{"compound": "Ta3Cr5", "space_group": "P4/mmm", "method": "HSE06", "electronic density of states near the Fermi level (within about 0.2 eV) [states/eV per atom]": 0.450}